Simulation summary

Task: estimate the CCSD(T) with measured sublimation enthalpies and rev-vdW-DF2's formation energy of the solid result for the reaction MoH2Cp2(g) + 4 SiHCl3(g) → MoSi2(s) + 2 SiCl4(g) + 5 C2H2(g) + H2(g) + 4 HCl(g).
Answer: 298 K reaction enthalpy 10.36 eV

Q: What does DFT-PBEsol give for Nb_5 cluster on the clean distorted cubic TaN(100) surface (lowest form found, unreacted with the surface) (remark: the same calculation in r2SCAN+rVV10 missed its lab check; rests on an intact structure that is metastable against reacting with the surface; a soft, vacancy-free slab, unlike the real crystal)?
A: The energy released per atom when isolated adatoms aggregate into the cluster (positive if exothermic) is 1.58 eV, the detachment energy of one atom to an isolated adatom is 1.47 eV, the energy per atom relative to the bulk metal is 1.14 eV and the energy to split into supported clusters of 3 and 2 atoms is 2.24 eV.

Task: estimate the r²SCAN on r²SCAN+rVV10 geometries result for a C atom (in C4H12N2Sb; bonded to 3 H and N; 1.1 Å above the adsorbate-free surface's top heavy atom; one of 3 alike) of the adsorbed product of the step O-H* + Sb(NMe2)3 → O-Sb(NMe2)2* + HNMe2 on surface-hydroxylated m-HfO2(-111) (2.3 OH_t and 2.3 OH_br per nm²) (coverage 0.76 per nm²) (remark: the product may have lower forms).
Answer: ground-state Bader charge of C 0.27 e and CLS_max − CLS_min for C 1s over like atoms (initial state) 0.07 eV

Task: estimate the HSE06 ΔSCF on r²SCAN+rVV10 geometries result for a C atom (in a molecule with no bond to the surface; bonded to H and 2 C; one of 5 alike) of intact adsorbed benzaldehyde on α-cristobalite SiO2(101) slab with single (Q3) silanols at a coverage of 4.9 nm⁻² (coverage 0.61 per nm²) (remark: not checked against measurements).
Answer: core-level C 1s binding-energy shift (relative to C bonded to H and 2 C in gaseous benzaldehyde, a mean over 5 such atoms) -0.16 eV

Q: What does ωB97M-V without VV10//ωB97X-D3(BJ) give for gaseous Si(OMe)3(dmp) (name: (3-dimethylaminopropyl)trimethoxysilane) (remark: not checked against measurements)?
A: The static isotropic electronic polarizability α_iso is 21.2 Å3.

Task: estimate the DFT-r2SCAN result for an O atom (bonded to 2 Ga and 1 Zn; 2.06 Å from the defect) at an O vacancy (charge +2; the missing O was bonded to 1 In, 1 Ga and 2 Zn; nearest metals Ga at 2.2 Å, Zn at 2.2 Å, Zn at 2.3 Å, In at 2.5 Å and Zn at 2.9 Å) in amorphous 1:3:6 indium-gallium-zinc oxide (remark: such values missed their lab check; a learned potential made the glass).
Answer: ¹⁷O quadrupolar coupling constant C_Q 4.91 MHz and ηQ 0.54

Task: estimate the optB86b-vdW on r²SCAN geometries result for Ni on Al's site in ScAl in Pm-3m (remark: not checked against measurements).
Answer: solution energy of Ni relative to bulk Ni and bulk Al 0.24 eV

Task: estimate the r²SCAN+rVV10 result for a shorted capacitor of monoclinic (P21/c) HfO2 (001) between RuAl(110) electrodes (8 cation planes thick, clamped to the polar phase's lattice, twofold axis a along the polar phase's long axis, CsCl-type RuAl strained to fit the film, abrupt single-domain model, planes counted from an interface, mean of both sides) (remark: not checked against measurements).
Answer: mean Bader charge per cation in cation plane 1 2.44 e, mean Bader charge per cation in cation plane 2 2.64 e, mean Bader charge per cation in cation plane 3 2.64 e and mean Bader charge per cation in cation plane 4 2.64 e

Q: What does r²SCAN+rVV10 give for the removal of one surface atom as SiI(g) on initially clean Si(100)-p(2×2) with buckled dimers after adsorption of 3.4 I atoms per nm² (1.18 nm² cell) (remark: not checked against measurements; an upper bound)?
A: The energy cost of removal at the easiest site found, with any ligands abstracted from the surface is 5.95 eV.

Q: What does r²SCAN+rVV10 give for the reaction O(surface) + 1/2 S2(g) → S(surface) + 1/2 O2(g) on initially bare monoclinic WO3(001), after replacing 1.8 O per nm² by S (1.08 nm² cell) (remark: not checked against measurements)?
A: The integral reaction energy at this coverage, averaged from zero coverage is 1.78 eV.

Q: What does DFT-r2SCAN give for a hydroxyl's H at an O vacancy holding two H (charge +2) in amorphous In-Zn oxide (In:Zn = 1:1) (remark: such values missed their lab check, which had only other elements; a learned potential made the glass; some sites aren't minima in HSE06; some sites include a lasting rearrangement of the glass)?
A: The ²H quadrupole coupling e²qQ/h (C_Q), average magnitude over 7 sites is 0.205 MHz, the min. absolute ²H QCC (C_Q, 7 sites) is 0.166 MHz, the ²H C_Q magnitude (max. of 7 sites) is 0.264 MHz and the variability (1 SD) in the magnitude of the ²H QCC (C_Q) across 7 sites is 0.040 MHz.

Q: What does HISS + one-dimensional multiphonon theory with HSE06 coupling give for a substitutional Ge impurity at the Mg site in magnesium oxide (MgO) (net spin 0 μB at charge +2 and 1 μB at charge +1) (remark: one charge is never the lowest (negative U); from an extrapolated curve; near or past the s-wave limit, so it only shows fast capture; such values missed their lab check badly, and real capture can be far faster)?
A: The direct nonradiative multiphonon electron capture cross section at T = 300 K, initial charge state +2 is 6.3e-12 cm².